We ran RPBE//rev-vdW-DF2 on CH2NH(ads) → CH2N(ads) + H(ads) on Si-terminated NbSi2(10-12) (remark: the surface itself rearranges) and found that its activation barrier from the adsorbed reactant is 0.99 eV and its energy of the transition state relative to the gas-phase reactant is -0.14 eV.
When the transition state of the gas-phase reaction Ru(C2H5)Cp(CO)2 + cyclo[OSiH2OSiH2] → Ru(OSiH2OSiH2CH2CH3)Cp(CO)2 (singlet path; second reactant: a molecular model of a siloxane ring of two Si; surface modeled: silica) is calculated with ωB97X-D3(BJ), the Si-C distance (forming bond) is 1.94 Å and the Si-C Mayer bond order (forming bond) is 0.94.
We ran HSE on a lattice vacancy neighboring substitutional In (V_{Si}–In_{Si}) in c-silicon (charge -2, spin 1/2, about C2h symmetry, nucleus: Si with 4 Si at 2.35 to 2.36 Å, 3.91 Å from the atom with the most spin, mean of 4 alike) and found that its net spin on the atom (in its Voronoi cell) is 0.014 electrons, its net s spin on the atom (in its PAW sphere) is 0.001 electrons and its net p spin on the atom (in its PAW sphere) is 0.006 electrons.
We ran RPBE on Cl diffusion in Cu (bulk) (remark: the same calculation in r2SCAN missed its lab check) and found that its migration barrier of the pair of substitutional Cl and a vacancy on Cu sites is 1.01 eV.
When the protolytic ligand substitution of MoCl5(g) with (CH3)3CNH2(g) that produces Mo((CH3)3CNH)Cl4(g) and releases HCl(g) is calculated with transition-state theory with Eckart tunneling on PBE0-D3(BJ)//ωB97X-D3(BJ) (remark: the same calculation in ωB97M-V missed its lab check on rates), the log10 of the rate constant in cm³ molecule⁻¹ s⁻¹ (100 °C, high-pressure limit) is -17.0, the log10 of the rate constant in cm³ molecule⁻¹ s⁻¹ (200 °C, high-pressure limit) is -16.7, the log10 of the rate constant in cm³ molecule⁻¹ s⁻¹ (300 °C, high-pressure limit) is -16.5 and the log10 of the rate constant in cm³ molecule⁻¹ s⁻¹ (400 °C, high-pressure limit) is -16.3.
When substitutional Mg (Mg_{C}) in cubic diamond (carbon) (charge +1, 3 unpaired electrons) is calculated with HSE (remark: from a small supercell, whose images affect the defect strongly), the on-site force constant of Mg (softest direction) is 23.8 eV/Å², the on-site force constant of Mg (intermediate direction) is 24.4 eV/Å² and the on-site force constant of Mg (stiffest direction) is 24.4 eV/Å².
We ran ωB97M-V/SMD//B3LYP-D4 on Si–Si bond rupture in aqueous medium with HF2⁻ as the etching species (silicon represented by the cluster Si(SiH3)3–SiH3) (3 further explicit waters, etchant at 1 mol/L, associative path) (remark: this method missed its lab check) and found that its electronic energy of the reactant complex relative to the separated reactants is -21.4 kJ/mol, its electronic energy of the first transition state relative to the separated reactants (Si-F forms and 2 H transfers) is 14.5 kJ/mol, its electronic energy of the intermediate relative to the separated reactants (adduct) is 12.8 kJ/mol, its electronic energy of the second transition state relative to the separated reactants (Si-Si breaks and H transfer) is 75.7 kJ/mol and its electronic energy of the product complex relative to the separated reactants is -87.3 kJ/mol.
When the reaction O-Zr(C5H5)(NMe2)2* + NH3 → O-Zr(C5H5)(NH2)(NMe2)* + HNMe2 (co-reactant's ligand exchange; following O-H* + ZrCp(NMe2)3 → O-Zr(C5H5)(NMe2)2* + HNMe2; the grafted Zr is bonded to one O of the surface) on α-cristobalite SiO2(101) with 4.9 single silanols per nm² (1.63 nm² cell) is calculated with ωB97M-V//r²SCAN+rVV10 (remark: not checked against measurements), the adsorption energy before reaction (negative if bound) is -0.63 eV and the reaction energy (from the separated reactants to the separated products, at the best site found) is 0.09 eV.
When the gas-phase dissociative ionization e⁻ + InF3(OMe2) → InF2(OMe2) + F⁺ + 2 e⁻ is calculated with B2GP-PLYP-D3(BJ)//ωB97X-D3(BJ) (remark: not checked against measurements), the thermochemical threshold energy at 0 K is 22.06 eV.
We ran ωB97X-D3(BJ) on gaseous Mg(thd)⁺ (singlet, cation of: (2,2,6,6-tetramethyl-3,5-heptanedionato)magnesium) and found that its Mg-O distance (center to ligand) is 1.843 Å and its O-Mg-O angle is 103 degrees.
We ran RPBE ΔSCF on r²SCAN+rVV10 geometries on a C atom (in C4F5; bonded to 2 C, and to Ti of the surface) of reacted hexafluorobutadiene (split into C4F5 (on Ti) and F (on Ti)) on bare TiN(100) surface (coverage 0.86 per nm²) (remark: its lab check passed, but had no case like this; other products may be lower) and found that its core-level C 1s binding energy (from the Fermi level, calibrated to one measured line) is 284.06 eV.
We ran HSE on Pb on Ge's site in GeSi3 in P-4m2 (an ordered alloy, with the pure elements as reservoirs) (remark: not checked against measurements) and found that its formation energy with Fermi level in mid gap is 1.32 eV, its most stable charge with Fermi level in mid gap is 0.00 e and its formation energy with Fermi level at valence band top (charge 0) is 1.32 eV.
We ran r²SCAN on an O atom (bonded to 1 Ga and 3 Zn; 3.37 Å from the defect) at an O vacancy (charge 0; the missing O was bonded to 2 In and 2 Zn; nearest metals Zn at 1.6 Å, Zn at 1.7 Å, In at 1.9 Å, In at 2.6 Å and Ga at 3.4 Å) in amorphous mixed oxide of indium, gallium and zinc in the atomic proportions 2:1:2 (remark: not checked against measurements; a learned potential made the glass; with the core hole its sign may differ) and found that its initial-state O 1s binding-energy shift (relative to its element's mean in the defect-free film) is -0.20 eV and its initial-state O 1s binding-energy shift (relative to the same atom without the defect) is -0.05 eV.
When Tc substituting for Al (Tc_{Al}) in w-aluminum nitride (in its lowest form at each charge) is calculated with HSE (remark: not checked against measurements), the lowest principal value of the elastic dipole (positive if it expands the crystal) (charge 0) is 0.8 eV, the middle principal value of the elastic dipole (positive if it expands the crystal) (charge 0) is 8.2 eV and the highest principal value of the elastic dipole (positive if it expands the crystal) (charge 0) is 8.2 eV.
We ran DD-r²SCAN on Ir substituting for Zr (Ir_{Zr}) in monoclinic zirconia in P2_1/c, No. 14 (in its lowest form at each charge) (remark: the supercell may bias an open shell's anisotropy; not checked against measurements) and found that its lowest principal value of the elastic dipole (positive if it expands the crystal) (charge 0) is -10.0 eV, its middle principal value of the elastic dipole (positive if it expands the crystal) (charge 0) is -1.3 eV and its highest principal value of the elastic dipole (positive if it expands the crystal) (charge 0) is 1.9 eV.
We ran PBEsol ΔSCF on r²SCAN+rVV10 geometries on a surface Zn atom (bonded to 3 O, and to C of the adsorbate; 1.7 Å below the adsorbate-free surface's top heavy atom) beside reacted AlMe3 (split into C2H6Al (on O and Zn) and CH3 (on In)) on clean surface of InGaZnO4 in the amorphous phase (coverage 0.86 per nm²) (remark: its lab check passed, but had no case like this; one small patch, and a learned potential made the glass; its calibration, in a metal, may not carry over; other products may be lower) and found that its core-level Zn 2p3/2 binding energy (from the vacuum level of the adsorbate-free surface, calibrated to one measured line) is 1027.81 eV.
We ran r²SCAN-D4//ωB97X-D3(BJ) on the gas-phase dissociative ionization e⁻ + InMe(OiPr) → In(OiPr)⁺ + CH3 + 2 e⁻ (remark: not checked against measurements) and found that its thermochemical threshold energy at 0 K is 8.76 eV.
When the reaction O-H* + HfCp2Cl2 → O-Hf(C5H5)2Cl* + HCl (HfCp2Cl2 = dichlorobis(cyclopentadienyl)hafnium) at a full inhibitor layer of aniline (bound by aniline + OH* → C6H6N* + H2O; 4.2 per nm²) on amorphous HfO2 film surface with an areal OH density of 6.7/nm² (1.19 nm² cell) is calculated with ωB97M-V//r²SCAN+rVV10 (remark: not checked against measurements; from a constrained structure, not a true saddle; one patch of a glass that a learned potential made), the transition-state energy (relative to the separated reactants) is 3.41 eV, the activation barrier (from the adsorbed state) is 4.28 eV and the shift of the transition-state energy by the inhibitor (inhibited less uninhibited surface, each at its best site) is 4.03 eV.
When the reaction SiClI2* → SiClI* + I* on Si-terminated PtSi(011) (axes b < a < c) is calculated with r²SCAN+rVV10//rev-vdW-DF2 (remark: the same calculation in rev-vdW-DF2 missed its lab check; a bond is so stretched that an adsorbate may be little more than its pieces; further bonds break past the saddle), the activation barrier from the adsorbed reactant is 0.05 eV.
We ran HSE on K4Au7Ge2 in R-3m (r2SCAN structure) and found that its ballistic conductance per area (across the (0001) plane) is 0.217 ×10¹⁵ S/m², its ballistic conductance per area (across the (10-10) plane) is 0.138 ×10¹⁵ S/m², its ballistic conductance per area (across the (11-20) plane) is 0.137 ×10¹⁵ S/m² and its ballistic conductance per area (across the (10-11) plane) is 0.142 ×10¹⁵ S/m².
When an O atom (neighbours Zn at 1.96 Å (which has 4 O), Zn at 2.08 Å (4 O), In at 2.12 Å (6 O), In at 2.37 Å (5 O); 2.51 Å from the defect) at interstitial H (charge -1; as H on metal; nearest metals Zn at 1.7 Å, In at 1.9 Å, Zn at 2.6 Å, Zn at 2.8 Å and Zn at 3.2 Å) in a-In-Zn-O (cation ratio In:Zn = 1:3) is calculated with LAK ΔSCF on r²SCAN geometries (remark: not checked against measurements; a learned potential made the glass; usually not the lowest form at this charge; without the cell's charged background, about 0.2 eV higher per unit of positive charge), the core-level O 1s binding-energy shift (relative to its element's mean in the defect-free film) is -0.59 eV.
When interstitial O near the interface of amorphous HfO2 on amorphous InGaZn4O7 (4.3 Å into the amorphous HfO2 from interface 1, bonded to 2 Hf + 1 O at charge +2, bonded to 3 Hf at charge -2) is calculated with HISS (remark: one site in one model; a metastable level in HSE06; not converged with the cell's size; the same calculation in HSE06 missed its lab check), the transition level above valence band of amorphous InGaZn4O7 (+2/0) is 1.42 eV and the transition level above valence band of amorphous InGaZn4O7 (-1/-2) is 2.03 eV.
When Ir (single atom) / free-standing pristine 1L 1H-MoS2 (where it lands) is calculated with r²SCAN+rVV10 (remark: this method missed its lab check), the distance from the sheet's mid-plane is 2.65 Å.
We ran rev-vdW-DF2 on the reaction CH3C(C)CH* → CH3C(C)C* + H* on Ru(0001) and found that its C-H distance in the transition state (breaking bond) is 1.66 Å, its magnitude of the transition state's imaginary frequency (rigid slab) is 839 cm-1, its net Bader charge on the adsorbate in the transition state is -0.92 e and its zero-point correction to the forward barrier is -0.15 eV.